DFT results

Formula & Case & Method & Remark & In 3d5/2 BE (vs. E_vac of the adsorbate-free surface, one-point calibration to experiment) [eV] \\
\hline
clean bixbyite In₂O₃(111) surface & surface In atom (bonded to 5 O, and to Cl of the adsorbate; 0.9 Å below the adsorbate-free surface's top heavy atom; one of 2 alike) beside reacted HCl (split into Cl (on In) and H (on O)), surface concentration Γ = 0.56 nm⁻² & r2SCAN ΔSCF on r2SCAN+rVV10 geometries & its lab check passed, but had no case like this; its calibration, in a metal, may not carry over; other products may be lower & 449.60 \\